Simulation summary

Calculations on InRhO₃ perovskite (100) (d_slab = 8.1 Å) with HSE yield an ionization potential of 6.04 eV.
With r²SCAN+rVV10, we obtain for a neutral sulfur monovacancy in BaHfS₃ [R3̄c] (30-atom host supercell) (remark: doubtful) a net μ_spin per cell of 0.437 Bohr magnetons and a largest on-site spin moment of 0.031 Bohr magnetons.
With GGA-PBEsol, we obtain for a (110) slab of Pd₅Sn (~9 Å thick ({111} of the parent cubic lattice), outermost Pd replaced by Ni) a net spin moment of 0.22 μ_B/atom.
With r²SCAN, we obtain for a (001) film of MnBiSe2Br (about 13 Å thick, with Sb for the outermost Bi) a net spin moment of 1.00 μ_B/atom.
Calculations on a neutral titanium monovacancy (site 1 of 3) in Ti₃TaRu₃Co [P4mm] (32-atom host supercell) with GGA-PBEsol yield a D(E) averaged from about 0.4 eV below to about 0.4 eV above EF of 0.610 states/eV per atom, a spin polarization near EF of 12.42 %, a net μ_spin per cell of 3.293 Bohr magnetons and a largest on-site spin moment of 0.768 Bohr magnetons.
With PET-MAD-S 1.6 (machine-learned potential), we obtain for La6AlTe2 [P-62m] a wavenumber of the lowest-lying optical phonon at the Brillouin zone centre (negative if imaginary) of 11.48 cm⁻¹.
With HSE, we obtain for a neutral Sb vacancy (site 3 of 3) in InAl3PSb3 [Pmm2] (32-atom cell, from the pure elements) (remark: doubtful: it includes the strain energy of another functional's geometry) an E_form of 3.93 eV.
With HSE, we obtain for cobalt on the nickel site in Mg₂NiO₄ [Imma] (substituted fraction x = 1/8) (remark: doubtful: it includes the strain energy of another functional's geometry) a substitutional energy of -0.52 eV.